compound & functional & remark & result \\
\hline
monoclinic TaAs$_2$(20$\bar{1}$) on a tetragonal FeF$_2$(110) substrate & r2SCAN+rVV10 with HSE06 band edges & this method failed a lab check: a barrier's change between two metals on one substrate & n-type Schottky barrier height 2.25 eV; p-type Schottky barrier height 1.46 eV \\
Sn(100)/1L-WSe$_2$ junction & r2SCAN+rVV10 with HSE06 band edges & this method failed a lab check: a barrier's change between two contacts, against spectra & n-type Schottky barrier height 0.868 eV; p-type Schottky barrier height 0.881 eV \\
LaSi2 on InAlP2(001) & r2SCAN with HSE06 band edges & this method failed a lab check: a barrier's change between two contacts on one III–V crystal; this method failed a lab check: a barrier's change between two nitrides or other such compounds on Si or Ge & n-type Schottky barrier height 1.04 eV; p-type Schottky barrier height 1.19 eV \\
In deposited on InAs(110) & r2SCAN with HSE06 band edges & this method failed a lab check: a barrier's change between two contacts on one III–V crystal; this method failed a lab check: a barrier's change between two nitrides or other such compounds on Si or Ge & n-type Schottky barrier height -0.298 eV; p-type Schottky barrier height 0.547 eV \\
tetragonal SrNb$_4$O$_6$(001) on a trigonal Nd$_2$O$_2$S(0001) substrate & r2SCAN+rVV10 with HSE06 band edges & this method failed a lab check: a barrier's change between two metals on one substrate; 4f levels left out & n-type Schottky barrier height 0.834 eV; p-type Schottky barrier height 3.06 eV \\
Fm-3m HfN(100) on F-43m HoNiSb(100) & r2SCAN+rVV10 with HSE06 band edges & this method failed a lab check: a barrier's change between two metals on one substrate; 4f levels left out & n-type Schottky barrier height -0.0187 eV; p-type Schottky barrier height 0.433 eV \\
Bi(01$\bar{1}$2)/1L-MoS$_2$ junction & r2SCAN+rVV10 with HSE06 band edges & this method failed a lab check: a barrier's change between two contacts, against spectra & n-type Schottky barrier height 0.372 eV; p-type Schottky barrier height 1.71 eV \\
Pt$_3$Sn(111)–corundum-type Al$_2$O$_3$(0001) interface & r2SCAN+rVV10 with HSE06 band edges & - & n-type Schottky barrier height 5.14 eV \\
Ru(0001)–ZnF$_2$(110) interface & r2SCAN+rVV10 with HSE06 band edges & - & n-type Schottky barrier height 1.75 eV \\
In(001)/1L-GeS junction & r2SCAN+rVV10 with HSE06 band edges & this method failed a lab check: a barrier's change between two contacts, against spectra & n-type Schottky barrier height 0.753 eV; p-type Schottky barrier height 1.65 eV \\
fcc Ni(100) on a cubic LiBr(100) substrate & r2SCAN+rVV10 with HSE06 band edges & this method failed a lab check: a barrier's change between two metals on one substrate & n-type Schottky barrier height 2.35 eV; p-type Schottky barrier height 3.79 eV \\
cubic ErSb(100) on a tetragonal InGaAs$_2$(100) [zincblende (110)] substrate & r2SCAN+rVV10 with HSE06 band edges & this method failed a lab check: a barrier's change between two metals on one substrate; 4f levels left out & n-type Schottky barrier height 0.118 eV; p-type Schottky barrier height 0.441 eV \\
fcc Ag(111) on a cubic SrN$_2$O$_6$(111) substrate & r2SCAN+rVV10 with HSE06 band edges & this method failed a lab check: a barrier's change between two metals on one substrate & n-type Schottky barrier height 0.686 eV; p-type Schottky barrier height 5.10 eV \\
amorphous Sc$_{0.7}$B$_{0.3}$O$_{1.5}$/4H-SiC insulator-semiconductor interface & r2SCAN with hybrid band edges & a learned potential made the glass; this method failed a lab check: barrier for electrons & electron tunneling barrier 1.11 eV \\
cubic YSe(100) on a rhombohedral RbTmO$_2$(0001) substrate & r2SCAN+rVV10 with HSE06 band edges & this method failed a lab check: a barrier's change between two metals on one substrate; 4f levels left out & n-type Schottky barrier height 4.36 eV; p-type Schottky barrier height 0.756 eV \\
cubic YZn(100) on a tetragonal Ba$_4$As$_2$O(001) substrate & r2SCAN+rVV10 with HSE06 band edges & this method failed a lab check: a barrier's change between two metals on one substrate & n-type Schottky barrier height 0.667 eV; p-type Schottky barrier height 0.466 eV \\
Sb(01$\bar{1}$2)/1L-PtS$_2$ junction & r2SCAN+rVV10 with HSE06 band edges & this method failed a lab check: a barrier's change between two contacts, against spectra & n-type Schottky barrier height 0.625 eV; p-type Schottky barrier height 2.03 eV \\
Zn(0001)/1L-MoTe$_2$ junction & r2SCAN+rVV10 with HSE06 band edges & this method failed a lab check: a barrier's change between two contacts, against spectra & n-type Schottky barrier height 0.471 eV; p-type Schottky barrier height 0.905 eV \\
I41md NbAs(101) on F-43m SiC(110) & r2SCAN+rVV10 with HSE06 band edges & this method failed a lab check: a barrier's change between two metals on one substrate & n-type Schottky barrier height 0.529 eV; p-type Schottky barrier height 1.69 eV \\
antifluorite Rh$_2$P(110) on a monoclinic Cu$_2$SnS$_3$(010) substrate & r2SCAN+rVV10 with HSE06 band edges & this method failed a lab check: a barrier's change between two metals on one substrate & n-type Schottky barrier height -0.140 eV; p-type Schottky barrier height 0.743 eV \\
fcc Pt(100) on a cubic Cu$_3$NbSe$_4$(100) substrate & r2SCAN+rVV10 with HSE06 band edges & this method failed a lab check: a barrier's change between two metals on one substrate & n-type Schottky barrier height 0.934 eV; p-type Schottky barrier height 1.21 eV \\
graphite/1L-GaTe junction & r2SCAN+rVV10 with HSE06 band edges & this method failed a lab check: a barrier's change between two contacts, against spectra & n-type Schottky barrier height 1.06 eV; p-type Schottky barrier height 1.06 eV \\
P-6m2 WC(10-10) on P-62m NaO(10-10) & r2SCAN+rVV10 with HSE06 band edges & this method failed a lab check: a barrier's change between two metals on one substrate & n-type Schottky barrier height 2.24 eV; p-type Schottky barrier height 1.73 eV \\
fcc Co(111) on a cubic Rb$_2$TeCl$_6$(111) substrate & r2SCAN+rVV10 with HSE06 band edges & this method failed a lab check: a barrier's change between two metals on one substrate & n-type Schottky barrier height 1.37 eV; p-type Schottky barrier height 1.70 eV \\